* C11b AlCr₂ (No. 139), at 4 GPa: HSE06 calculated bandgap 0.00 eV
* C₂H₃AgClN (No. 11), at 1.5 GPa: DSH calculated bandgap 6.03 eV
* InAg₂Gd (No. 225): PBEsol density of states within about 0.4 eV of the Fermi energy 0.667 states/eV per atom, spin polarization near the Fermi level -46.31 %, largest single-site spin moment (m_max) 7.022 μB
* Sn₃Cu₅Ni₄ (No. 156), biaxially strained by +1% in the (112̄0) plane, cell otherwise fixed: r2SCAN density of states within about 0.4 eV of the Fermi energy 0.462 states/eV per atom, ΔE vs. the undeformed cell 2.786 meV/atom, avg. in-plane stress (+ = tension) 3.263 GPa
* InAgSe₂ (No. 84), uniaxial strain ε = +0.5% along [100]: HLE17 calculated minimum direct band gap 3.074 eV [experiment: unstrained InAgSe2 (chalcopyrite, I-42d): band gap 1.24 eV]
* ScAsS₄ (No. 82): PBEsol calculated minimum direct band gap 1.243 eV
* Pt₅Mo₃ (No. 65): r2SCAN+D3(BJ) calculated bandgap 0.00 eV
* As₂S₂Se (No. 160), biaxially strained by +1% in the (0001) plane, cell otherwise fixed: r2SCAN+D3(BJ) hole conductivity effective mass (directional harmonic mean) 0.441 m_0, ΔE vs. the undeformed cell 2.005 meV/atom, avg. in-plane stress (+ = tension) 1.586 GPa